{"compound": "monoclinic ordered MgSe₀.₅Te₀.₅", "space_group": "Cm", "system": "In-on-Mg substitution (In_Mg) (site 4 of 4), 1 out of 16", "method": "PET-OMat-S (machine-learned potential)", "energy of substitution [eV]": 1.99}
{"compound": "cubic PdNiSb", "space_group": "F4̄3m", "system": "Si-on-Sb substitution (Si_Sb), 1 out of 8", "method": "HSE06 hybrid DFT", "remark": "doubtful: it includes the strain energy of another functional's geometry", "energy of substitution [eV]": 0.70}
{"compound": "tetragonal CeZn₂Al₂", "space_group": "I4/mmm", "system": "Ag-on-Zn substitution (Ag_Zn), 1 out of 10", "method": "PET-OMat-S (machine-learned potential)", "energy of substitution [eV]": 0.30}
{"compound": "rhombohedral MoS₂", "system": "vanadium-on-Mo substitution, 1 out of 12", "method": "HSE06+D3(BJ)", "remark": "doubtful: it includes the strain energy of another functional's geometry", "energy of substitution [eV]": 0.08}
{"compound": "rhombohedral SrPt₄Ga₂Al", "space_group": "R3̄m", "system": "Ca-on-Sr substitution (Ca_Sr), 1 out of 4", "method": "HSE06 hybrid DFT", "remark": "doubtful: it includes the strain energy of another functional's geometry", "energy of substitution [eV]": -0.02}
{"compound": "trigonal In₂Ga₄As₃Sb₃", "space_group": "P31m", "system": "Sn-on-As substitution (Sn_As), 1 out of 9", "method": "DFT (PBEsol)", "energy of substitution [eV]": 1.08}
{"compound": "body-centered cubic Ta", "system": "Sc at a substitutional site (Sc_Ta), 1 out of 32", "method": "HSE06 hybrid DFT", "energy of substitution [eV]": 1.01}
{"compound": "trigonal Pd₂In₃", "space_group": "P3̄m1", "system": "Li-on-In substitution (Li_In) (6-fold site), 1 out of 18", "method": "r2SCAN meta-GGA", "remark": "doubtful", "energy of substitution [eV]": -0.16}
{"compound": "cubic TiIrCoAl", "space_group": "F4̄3m", "system": "Pt-on-Ir substitution (Pt_Ir), 1 out of 8", "method": "DFT (PBEsol)", "energy of substitution [eV]": 0.19}
{"compound": "trigonal GaBPSb", "space_group": "P3m1", "system": "Si-on-P substitution (Si_P), 1 out of 9", "method": "r2SCAN+SOC", "remark": "doubtful", "energy of substitution [eV]": 1.26}
{"compound": "SrTiSn3", "space_group": "P63/mmc", "system": "Nb substituting for Ti, 1 in 6", "method": "HSE06 hybrid DFT", "energy of substitution [eV]": 0.20}
{"compound": "orthorhombic Y₅Ru₂Ga", "space_group": "Fmmm", "system": "Cd-on-Ga substitution (Cd_Ga), 1 out of 4", "method": "HSE06 hybrid DFT", "energy of substitution [eV]": 0.51}
{"compound": "cubic Ti₃Sn", "space_group": "Pm3̄m", "system": "Cr-on-Sn substitution (Cr_Sn), 1 out of 8", "method": "LAK", "remark": "doubtful: it includes the strain energy of another functional's geometry", "energy of substitution [eV]": 1.98}
{"compound": "CaY3Pt8", "space_group": "P3m1", "system": "Cu substituting for Pt (site 2 of 4), 1 in 24", "method": "r2SCAN meta-GGA", "energy of substitution [eV]": 0.71}
{"compound": "LaS2", "space_group": "Pnma", "system": "O substituting for S (site 2 of 3), 1 in 32", "method": "GAM", "remark": "doubtful: it includes the strain energy of another functional's geometry", "energy of substitution [eV]": -0.90}
{"compound": "orthorhombic TaIr", "space_group": "Pmma", "system": "Hf-on-Ta substitution (Hf_Ta) (site 1 of 2), 1 out of 12", "method": "MS-PBEl", "remark": "doubtful: it includes the strain energy of another functional's geometry", "energy of substitution [eV]": -0.30}
{"compound": "trigonal Cu₂Al₃", "space_group": "P3̄m1", "system": "Fe-on-Cu substitution (Fe_Cu), 1 out of 12", "method": "HSE06 hybrid DFT", "remark": "doubtful: it includes the strain energy of another functional's geometry", "energy of substitution [eV]": -0.15}
{"compound": "Cu3PS4", "space_group": "I-42m", "system": "As substituting for P, 1 in 4", "method": "DFT (PBEsol)", "energy of substitution [eV]": 0.72}
{"compound": "hexagonal Hf₂GaC", "space_group": "P6₃/mmc", "system": "In-on-Ga substitution (In_Ga), 1 out of 8", "method": "DFT (PBEsol)", "energy of substitution [eV]": 0.31}
{"compound": "triclinic Hf₃Ta₂NbC₆", "space_group": "P1̄", "system": "B-on-C substitution (B_C) (next to 3 Hf, 2 Nb and 1 Ta), 1 out of 12", "method": "r2SCAN+SOC", "remark": "doubtful: it includes the strain energy of another functional's geometry", "energy of substitution [eV]": 0.59}
{"compound": "orthorhombic Ag₂BiSbSe₄", "space_group": "Imma", "system": "As-on-Se substitution (As_Se) (next to 3 Ag, 1 Bi and 2 Sb), 1 out of 16", "method": "r2SCAN meta-GGA", "energy of substitution [eV]": 0.88}
{"compound": "Ag17Cu3", "space_group": "P1", "system": "Li substituting for Ag (site 13 of 17), 1 in 34", "method": "HSE06 hybrid DFT", "energy of substitution [eV]": -0.52}
{"compound": "cubic Cu₃AsS₄", "space_group": "P4̄3m", "system": "Sb-on-As substitution (Sb_As), 1 out of 4", "method": "HSE06 hybrid DFT", "remark": "doubtful: it includes the strain energy of another functional's geometry", "energy of substitution [eV]": -0.31}
{"compound": "CuBi", "system": "In substituting for Bi (11-fold site) in a sheet, 1 in 16", "method": "optB88-vdW", "remark": "doubtful: it includes the strain energy of another functional's geometry", "energy of substitution [eV]": 0.08}